First-principles data

We ran HSE06 hybrid DFT on Ca on Al's site next to Ge on Al's site in alpha-Al2O3 (space group R-3c) (charge +1, spin 1/2, about C1 symmetry, nucleus: Al with 6 O at 1.80 to 2.18 Å, 2.18 Å from the atom with the most spin) (remark: the isotropic part lacks core polarization) and found that its smallest-magnitude principal component of A(²⁷Al) is -22.3 MHz, its ²⁷Al principal hyperfine constant A_ii (middle in magnitude) is -23.5 MHz and its ²⁷Al principal hyperfine constant A_ii (largest in magnitude) is -24.1 MHz.

When a pair made of a gallium dopant on an aluminum site and a zinc dopant on an aluminum site in wurtzite AlN (charge 0, spin 1/2, about Cs symmetry, nucleus: Al with 4 N at 1.89 to 1.90 Å, 2.89 Å from the atom with the most spin) is calculated with HSE06 hybrid DFT (remark: the isotropic part lacks core polarization), the smallest-magnitude principal component of A(²⁷Al) is 5.95 MHz, the ²⁷Al principal hyperfine constant A_ii (middle in magnitude) is 5.96 MHz and the ²⁷Al principal hyperfine constant A_ii (largest in magnitude) is 7.12 MHz.

We ran HSE06 hybrid DFT on a pair made of an aluminum dopant on a zirconium site and a gallium dopant on a zirconium site in monoclinic ZrO2 (charge -1, spin 1/2, about C1 symmetry, nucleus: Al with 6 O at 1.88 to 2.04 Å, part of the defect, 1.94 Å from the atom with the most spin) (remark: this charge is never the stable one; the isotropic part lacks core polarization) and found that its smallest-magnitude principal component of A(²⁷Al) is -21.5 MHz, its ²⁷Al principal hyperfine constant A_ii (middle in magnitude) is -24.6 MHz and its ²⁷Al principal hyperfine constant A_ii (largest in magnitude) is -24.8 MHz.